DFT results

We ran r2SCAN+rVV10 on layered hexagonal (held flat) Al0.75Sc0.25N with B on 2.08% of the cation sites (stress-free, one quasi-random Al35Sc12BN48 cell) and found that its mean Bader charge of Al is 2.51 e, its mean Bader charge of Sc is 1.88 e, its mean Bader charge of B is 2.24 e and its mean Bader charge of N is -2.35 e. We ran r2SCAN+rVV10 on vacancy-compensated antipolar Pbca-ZrO2 (3.12 cation% Al, 3.12 cation% Sc, 1.56% of O sites vacant) (σ = 0, single SQS configuration, Zr30AlScO63) and found that its mean Bader charge of Al is 2.59 e, its mean Bader charge of Zr is 2.69 e, its mean Bader charge of Sc is 2.14 e and its mean Bader charge of O is -1.35 e. We ran r2SCAN+rVV10 on cubic rocksalt (B1) Al0.67Sc0.33N with magnesium and titanium substituting 2.08% and 2.08% of the cations, respectively (σ = 0, single SQS configuration, Al30Sc16TiMgN48) and found that its mean Bader charge of Al is 2.52 e, its mean Bader charge of Sc is 1.89 e, its mean Bader charge of Mg is 1.71 e, its mean Bader charge of Ti is 2.12 e and its mean Bader charge of N is -2.29 e. We ran r2SCAN+rVV10 on B-doped wurtzite Al0.67Sc0.33N with B on 16.7% of cation sites (film orientation (0001), -3% biaxial strain, Al24Sc16B8N48 simulation cell, one quasi-random structure) and found that its mean Bader charge of Al is 2.49 e, its mean Bader charge of Sc is 1.87 e, its mean Bader charge of B is 2.24 e and its mean Bader charge of N is -2.24 e. When layer-ordered wurtzite AlN with Y on 16.7% of cation sites, filling one basal plane after the next adjacent one (no external stress, supercell composition Al40Y8N48) is calculated with r2SCAN+rVV10, the mean Bader charge of Al is 2.49 e, the mean Bader charge of Y is 1.89 e and the mean Bader charge of N is -2.39 e. When wurtzite AlN with In on 41.7% of the cation sites (stress-free, one quasi-random Al28In20N48 cell) is calculated with r2SCAN+rVV10, the mean Bader charge of Al is 2.49 e, the mean Bader charge of In is 1.55 e and the mean Bader charge of N is -2.10 e. We ran r2SCAN+rVV10 on Al-doped t-Hf0.5Zr0.5O2 (P42/nmc) with 6.25% cation substitution, 1.56% charge-compensating and 1.56% uncompensated O vacancies per O site (σ = 0, single SQS configuration, Hf15Zr15Al2O62) and found that its mean Bader charge of Al is 2.58 e, its mean Bader charge of Hf is 2.73 e, its mean Bader charge of Zr is 2.62 e and its mean Bader charge of O is -1.38 e. We ran r2SCAN+rVV10 on cubic rocksalt (B1) Al0.75Sc0.25N with 8.33% yttrium substitution on the cation sublattice (σ = 0, single SQS configuration, Al32Sc12Y4N48) and found that its mean Bader charge of Al is 2.52 e, its mean Bader charge of Sc is 1.89 e, its mean Bader charge of Y is 1.96 e and its mean Bader charge of N is -2.31 e. We ran r2SCAN+rVV10 on w-Al0.67Sc0.33N with 6.25% Ti and 2.08% compensating vacancies on the cation sublattice (σ = 0, single SQS configuration, Al28Sc16Ti3N48) and found that its mean Bader charge of Al is 2.49 e, its mean Bader charge of Sc is 1.89 e, its mean Bader charge of Ti is 2.04 e and its mean Bader charge of N is -2.21 e. When wurtzite AlN with C on 2.08% of the anion sites and O on 2.08% of the anion sites (stress-free, Al48CN46O cell) is calculated with r2SCAN+rVV10, the mean Bader charge of Al is 2.50 e, the mean Bader charge of N is -2.50 e, the mean Bader charge of C is -3.16 e and the mean Bader charge of O is -1.76 e.